bare m-HfO<sub>2</sub>(001) surface, surface Hf atom (bonded to 4 O, and to Cl of the adsorbate; 0.8 Å below the adsorbate-free surface's top heavy atom) beside intact adsorbed AlMe2Cl, surface coverage 0.95 nm⁻² by r²SCAN ΔSCF on r²SCAN+rVV10 geometries (remark: its lab check passed, but had no case like this; the surface is metastable, as it has a lower form; a bond of the surface opens; less sure for a transition metal in a compound) => core-level Hf 4f7/2 binding-energy shift (relative to the substrate's own line) 0.02 eV, initial-state part of the Hf 4f7/2 shift (relative to the substrate's own line) -0.16 eV, final-state (screening) part of the Hf 4f7/2 shift (relative to the substrate's own line) 0.18 eV